DFT results

formula; symmetry; system; functional; remark; surface energy [J/m²]
CaAuAs (calcium gold arsenide); P6̄m2; (112̄0)-oriented surface, slab thickness = 15.2 Å; HSE12s; doubtful: it includes the strain energy of another functional's geometry; 0.81
YScN₂ (yttrium scandium nitride); R3̄m; (101̄0)-oriented surface, slab thickness = 6.7 Å; PET-MAD-S 1.6+D3(BJ) (machine-learned potential); -; 3.27
BaAg₂BiAs (barium silver bismuth arsenide); P4/nmm; (100)-oriented surface, slab thickness = 4.7 Å; HSE06 hybrid DFT; doubtful: it includes the strain energy of another functional's geometry; 0.57
intermetallic Nb₄W₂Mo₃; P3̄m1; (112̄0)-oriented surface, slab thickness = 6.8 Å; HSE06 hybrid DFT; doubtful: it includes the strain energy of another functional's geometry; 3.14
Y₆AsN₂S₂; C2/m; (110)-oriented surface, slab thickness = 10.6 Å; r2SCAN meta-GGA; -; 1.10
HfTaGe (hafnium tantalum germanide); I4/mmm; (001)-oriented surface, slab thickness = 14.6 Å; MACE-MPA-0 (machine-learned potential); -; 1.65
CaRh₂B₂ (calcium rhodium boride); Fddd; (010)-oriented surface, slab thickness = 4.6 Å; DFT-LDA; doubtful: it includes the strain energy of another functional's geometry; 1.99
Sc₂NO; C2/c; (001)-oriented surface, slab thickness = 6.7 Å; MACE-MPA-0 (machine-learned potential); -; 1.11
intermetallic Rh₅Pt₂; I4/mmm; (101)-oriented surface, slab thickness = 8.0 Å; r2SCAN+SOC; doubtful: it includes the strain energy of another functional's geometry; 2.46
intermetallic NiCu₈; I4/mmm; (001)-oriented surface, slab thickness = 5.3 Å; DFT (PBEsol); -; 1.96
In₂Ga₄As₃Sb₃; P31m; (101̄0)-oriented surface, slab thickness = 12.7 Å; PET-OMat-S+D3(BJ) (machine-learned potential); -; 0.61
intermetallic ZrV₄Ru₅; P4/mmm; (110)-oriented surface, slab thickness = 8.4 Å; MACE-MPA-0 (machine-learned potential); -; 2.07
HfAuCuZn; F-43m; (110) surface, 6.7 Å film; r2SCAN meta-GGA; -; 1.66
La₃Ni₂Si₃ (lanthanum nickel silicide); Cmcm; (110)-oriented surface, slab thickness = 7.6 Å; HSE06 hybrid DFT; doubtful: it includes the strain energy of another functional's geometry; 1.28
intermetallic MgZnIn; P6̄m2; (112̄0)-oriented surface, slab thickness = 6.9 Å; PET-OMat-S (machine-learned potential); -; 0.52
PtCu2; I41/amd; (001) surface, 11.1 Å film; r2SCAN meta-GGA; -; 1.88
intermetallic MgIrZn₂; I4/mmm; (100)-oriented surface, slab thickness = 7.6 Å; r2SCAN+SOC; doubtful: it includes the strain energy of another functional's geometry; 1.56
intermetallic TiFeCoGa; F4̄3m; (110)-oriented surface, slab thickness = 4.1 Å; r2SCAN meta-GGA; doubtful; 2.09
Hf₆CN₅; Cmmm; (010)-oriented surface, slab thickness = 13.6 Å; PET-MAD-S 1.6 (machine-learned potential); -; 1.36
In₃Ga₂P₄Sb; R3m; (112̄0)-oriented surface, slab thickness = 4.1 Å; HSE06 hybrid DFT; doubtful: it includes the strain energy of another functional's geometry; 0.40
W2Si; Fddd; (010) surface, 8.4 Å film; HSE06 hybrid DFT; doubtful: it includes the strain energy of another functional's geometry; 2.90
intermetallic FeRh₂In; Fm3̄m; (110)-oriented surface, slab thickness = 8.7 Å; DFT (PBEsol); -; 1.70
VCo8; I4/mmm; (110) surface, 20.9 Å film; DFT (PBEsol); doubtful; 3.01
YAgOSe; R3̄m; (112̄0)-oriented surface, slab thickness = 3.9 Å; DFT-LDA; doubtful: it includes the strain energy of another functional's geometry; 0.76